Calculated properties

When B on Si's site in CdZnSi2As4 [I-4] is calculated with r²SCAN, against HSE06's band edges, the donor depth below E_c is 1.68 eV.

We ran r²SCAN+U on O₄SnV [Cmmm, orthorhombic] and found that its site magnetic moment (max.) is 0.83 μ_B, its saturation magnetization is 0.18 T and its magnetic energy difference ΔE = E_other − E_FM (lowest-energy other order) is 1 meV per magnetic atom.

We ran r²SCAN+U on CaLaMnNbO₆ [Pc, monoclinic] and found that its compression modulus is 150 GPa.

When Fe₂O₅Ti [C2/c, monoclinic] is calculated with r²SCAN+U, the compression modulus is 205 GPa.

When C₄O₃Zr₈ [R-3m, rhombohedral] is calculated with r²SCAN, the surface energy for the energetically favored orientation and termination is 1.69 J/m².

We ran r²SCAN on AlCa₂Zn₁₆ [R3m, rhombohedral] and found that its V/N is 16 Å^3/atom.

When Zr3SnO8 [Cmm2] (no spin) is calculated with r²SCAN, the crystal density is 6.32 g cm⁻³ and the cohesive energy (E_coh) is 6.81 eV atom⁻¹.

When MgO₁₂S₃Zr [R-3, rhombohedral] is calculated with r²SCAN+rVV10, the V/N is 14 Å^3/atom.